| Formula | Symmetry | Case | Functional | Remark | Result |
|---|---|---|---|---|---|
| triclinic O3SnTi | P-1, triclinic | Bi_{Sn}, 1 in 6 | r²SCAN | - | M_tot per cell 1 Bohr magnetons; maximum atom-resolved spin moment 0.410 Bohr magnetons |
| beta-InSe | - | B_{Se}, 1 in 16 | r2SCAN+rVV10 | - | M_tot per cell 1 Bohr magnetons; maximum atom-resolved spin moment 0.296 Bohr magnetons |
| monoclinic Al3As3In2P2 | C2, monoclinic | neutral P_{i}, 30-atom cell | r2SCAN+D4 | - | M_tot per cell 1 Bohr magnetons; maximum atom-resolved spin moment 0.296 Bohr magnetons |
| monoclinic GeO8Si2Sn | P2, monoclinic | neutral V_{Si} (site 1 of 2), 24-atom cell | PBEsol+D3 | - | M_tot per cell 4 Bohr magnetons; maximum atom-resolved spin moment 0.627 Bohr magnetons |
| delafossite CuGaO2 | R-3m, rhombohedral | Ga-site vanadium, 14.3% V | PBEsol+SOC | - | M_tot per cell 1.999 Bohr magnetons; maximum atom-resolved spin moment 1.820 Bohr magnetons; magnitude of the largest atomic orbital magnetic moment 0.028 Bohr magnetons |
| CdI2-type S2Si | - | Ir_{Si}, 1 in 9 | GGA-PBEsol | doubtful | M_tot per cell 0.000 Bohr magnetons; maximum atom-resolved spin moment 0.000 Bohr magnetons |
| monoclinic IrK3LiO4 | C2/c, monoclinic | neutral V_{Li}, 36-atom cell | r2SCAN+D3(BJ)-ATM | - | M_tot per cell 11 Bohr magnetons; maximum atom-resolved spin moment 1.367 Bohr magnetons |
| monoclinic I3Y2 | C2/m, monoclinic | Zr_{Y} (9-fold site), 1 in 12 | optB86b-vdW | - | M_tot per cell 1 Bohr magnetons; maximum atom-resolved spin moment 0.567 Bohr magnetons |